Calculated properties

formula; symmetry; case; method; remark; result
HfNbTi2C4; P-1; -; TM; -; DOS within ~0.4 eV of E_F 0.236 states/eV per atom
TaIrSi; Pnma; Bi substituting for Ir, 1 in 8; DFT (LDA); -; DOS within ~0.4 eV of E_F 0.449 states/eV per atom
Pt6CuSb; Fm-3m; -; r²SCAN+SOC; -; DOS within ~0.4 eV of E_F 0.704 states/eV per atom
zinc-blende AlSb; -; Ag_Al defect, 1/27 substitution; DFT (LDA); doubtful: it includes the strain energy of another functional's geometry; substitutional energy 1.9 eV
MgHg2S3(100) slab; Cmc2_1; 18.4 Å thin film; HSE12; -; theoretical band gap 2.4 eV
TiNi2Si6(10-10) slab; P-3m1; 12.8 Å thin film; DFT (LDA); -; DOS within ~0.2 eV of E_F 0.391 states/eV per atom
Pd2Au2Cu; C2/m; -; DFT-HSE06; doubtful: it includes the strain energy of another functional's geometry; E_f -0.2 eV/atom
Rh2O3(II); -; (100) slab, 14.5 Å thin film; r²SCAN+SOC; -; ionization energy 4.7 eV
HfSnPtS6; P312; nanosheet, 1 ML; EV93; -; ionization energy 6.3 eV
ordered Zr0.5Ti0.5PdCuAl; P-4m2; Ti_Zr× defect, calculated in a cell of 32 atoms; r²SCAN+D3(BJ); -; DOS within ~0.4 eV of E_F 0.447 states/eV per atom
Ca6TiO8; Fm-3m; N_O defect (5-fold site), N doping level: 12.5%; vdW-DF-C09; -; total magnetic moment per cell 1 μB
ordered Cd0.375Hg0.125Zn0.5S; Pm; Al_Cd defect (site 3 of 3), 1/6 substitution; DFT (LDA); doubtful: it includes the strain energy of another functional's geometry; substitutional energy -0.6 eV
Zr8C3N2(110) slab; C2/m; 11.1 Å thin film; DFT-r2SCAN; -; DOS within ~0.2 eV of E_F 0.630 states/eV per atom
CaCuP2; -; (100) slab, ca. 10 Å thick, in the ordered crystal's own setting, outermost Ca sites occupied by Sr; HSEsol; -; work function φ 3.7 eV
ordered Ga0.25Al0.75P0.5Sb0.5; Cm; -; DFT-PBEsol; -; lowest zone-center optical phonon frequency (negative if imaginary) 49.81 cm⁻¹
Y8PtGe3Te4; R-3m; Lu_Y defect (next to 3 Ge and 3 Te), 1/16 substitution; DFT-PBEsol; -; DOS within ~0.4 eV of E_F 0.417 states/eV per atom